First-principles data

Q: What does r2SCAN molecular dynamics give for the recoil ejection of OH from the surface of hydroxylated monoclinic ZrO2(-111), with 4.5 bridging OH per nm² (1.33 nm² cell, 0 K, one simulation of a 6.595 eV kick along the outward normal to the whole OH unit, which is anchored by 2 O-Zr bonds and whose O sits 0.39 Å below the top atom) (remark: the fragment may still share charge with the slab where its flight was stopped)?
A: The largest displacement in the slab (as the OH comes clear) is 0.90 Å.

Task: estimate the CCSD(T)//ωB97X-D3(BJ) result for the gas-phase DEA reaction SnCl₂Br + e⁻ → SnCl₂ + Br⁻ (remark: not checked against measurements).
Answer: thermochemical threshold energy at 0 K -2.00 eV

Task: estimate the ωB97X-D3(BJ) result for the TiI₄ + H → TiI₃ + HI abstraction transition state in the gas phase (along the doublet reaction coordinate).
Answer: magnitude of the imaginary frequency 173 cm-1, total Hirshfeld charge on the first reactant's atoms -0.03 e and net spin population on the first reactant's atoms 0.15

Q: What does r2SCAN+rVV10 give for SiH₃(NiPr₂)/Ni(111), clean surface (1.20 intact molecules per nm²) (remark: at best metastable, as a reacted form is lower in r2SCAN+rVV10)?
A: The net Bader charge on the adsorbate is 0.02 e, the work function change on adsorption is -0.73 eV and the magnitude of the adsorbate's Hirshfeld spin moment is 0.04 μB.

Task: estimate the r2SCAN on HSE06 geometries result for a Fe_{Ti} center in anatase (TiO₂) (charge -1, spin 5/2, about D2d symmetry, nucleus: Ti with 6 O at 1.87 to 1.99 Å, 3.75 Å from the atom with the most spin, mean of 4 alike) (remark: hardly checked against measurements for such a metal; in a test radical the isotropic part was over 25% off the all-electron value).
Answer: isotropic ⁴⁷Ti hyperfine coupling a -0.83 MHz and axial ⁴⁷Ti hyperfine coupling b (A∥ = a + 2b) -0.21 MHz

Q: What does HSE06 (relaxed in HSE06) give for O interstitial in 4:2:3 (In:Ga:Zn) amorphous In-Ga-Zn oxide (at a site where it rests at charge 0 as a peroxide ion, with O bonded to Ga at 1.96 Å, Zn at 2.07 Å, and O bonded to Zn at 2.19 Å, In at 2.29 Å, In at 2.37 Å) (remark: a learned potential made the glass; not checked against measurements, and a related check on crystals missed; one site in one model)?
A: The effective correlation energy U is -0.95 eV.

Task: estimate the rev-vdW-DF2 result for the decomposition of surface-bound CH₃CCHC to surface-bound CH₂CCHC and hydrogen adatom on Co(0001).
Answer: C-H distance in the transition state (breaking bond) 1.56 Å, magnitude of the transition state's imaginary frequency (rigid slab) 943 cm-1, net Bader charge on the adsorbate in the transition state -0.98 e and zero-point correction to the forward barrier -0.14 eV

Task: estimate the scalar-relativistic CCSD(T) result for an isolated neutral V–Ni atom pair (lowest-energy electronic solution found, head-on encounter, energy as E_CM) (remark: not checked against measurements).
Answer: distance of closest approach (at 3 eV) 1.486 Å, distance of closest approach (at 10 eV) 1.310 Å, distance of closest approach (at 30 eV) 1.129 Å, distance of closest approach (at 100 eV) 0.908 Å, distance of closest approach (at 300 eV) 0.703 Å and distance of closest approach (at 1000 eV) 0.514 Å

Q: What does harmonic transition-state theory on rev-vdW-DF2 give for the Pt(CH₃)₂* → Pt(CH₃)* + CH₃* reaction on silicon-terminated PtSi(011) (axes b < a < c) (remark: this method missed its lab check on barriers; the barrier may be too low, as DFT didn't follow the whole path; an earlier saddle may be higher)?
A: The log10 of the backward rate constant in s⁻¹ (300 °C, per site at unit coverages) is 5.2.

Task: estimate the RPBE result for off-center O on Ta's site in TaSi2 (space group P6222) (remark: not checked against measurements).
Answer: formation energy relative to that of O's most stable site (extreme Ta-rich limit, where a native defect costs no energy) 2.92 eV, formation energy relative to that of O's most stable site (extreme Si-rich limit, where a native defect costs no energy) 0.00 eV and formation energy relative to that of O's most stable site (chemical potentials midway between their two extremes) 0.16 eV

Q: What does r2SCAN+rVV10 give for Si-doped tetragonal HfO₂ (P42/nmc) with 6.25% of the cation sites substituted (ε_xx = ε_yy = +1% referred to the polar phase's (111) plane, this phase's own lowest-energy orientation, one SQS realization, Hf₃₀Si₂O₆₄) (remark: the tetragonal cell is distorted, and is tetragonal only on average)?
A: The effective coordination number of Si is 4.0, the mean bond length of Si is 1.668 Å, the effective coordination number of Hf is 6.4, the mean bond length of Hf is 2.118 Å, the effective coordination number of O is 3.0 and the mean bond length of O is 2.059 Å.

Task: estimate the transition-state theory on PBEsol result for an isolated Ir adatom on Ir(111) with 0.25 ML of Co substituted into the surface layer (remark: not checked against measurements; the added element's arrangement is assumed).
Answer: rate per path of hopping in the easiest direction (25 °C) 7100 s⁻¹, rate per path of hopping in the easiest direction (100 °C) 370000 s⁻¹, rate per path of hopping in the easiest direction (250 °C) 3.4e+07 s⁻¹ and rate per path of hopping in the easiest direction (400 °C) 4.1e+08 s⁻¹